crystal  space group  system  functional  remark  result
Al2BaTe4  P4/nbm, No. 125  (101) slab, 10.5 Å slab  HSE06  doubtful: the cells may differ in a second way, such as a distortion that only some of them made, so their differences needn't come from the stated change  calculated smallest direct gap 2.439 eV
In8Te3Se4S  P3m1, No. 156  neutral tellurium vacancy defect (site 3 of 3), supercell size: 48 atoms  r²SCAN+D3(BJ)  -  calculated largest gap near E_F 0.589 eV; calculated energy of the lowest unoccupied state relative to the highest occupied state 0.589 eV
ErCu2Si2  I4/mmm  -  r2SCAN  -  magnetization M 0.53 μB/atom
Al3Sc2YN6  P-3m1, No. 164  carbon substitutional on nitrogen (next to 6 Al), 1 out of 24  TM  -  net magnetic moment of the simulation cell (spin only) 0.986 μ_B; largest on-site spin moment 0.263 μ_B
PdTa  P4/nmm, No. 129  (100) slab, 4.9 Å slab  r2SCAN  -  calculated band gap E_g 0.00 eV
fcc Ag  -  -  HSE06  doubtful  electronic DOS in a window of about ±0.4 eV centered on the Fermi energy 0.272 states/eV per atom
D019 Fe3Ga  P63/mmc  Si substituting for Fe, 1 in 18  r2SCAN  -  electronic DOS in a window of about ±0.4 eV centered on the Fermi energy 0.576 states/eV per atom; spin polarisation near the Fermi level -37.88 %; net magnetic moment of the simulation cell (spin only) 42.54 μ_B; largest on-site spin moment 2.708 μ_B
half-Heusler PtTiGe  -  magnesium substitutional on platinum, 1 out of 8  r2SCAN  -  lattice parameter along the a axis 5.989 Å; average distance from the dopant site to its 8 nearest neighbors 2.662 Å; relative change in volume per atom 2.098 %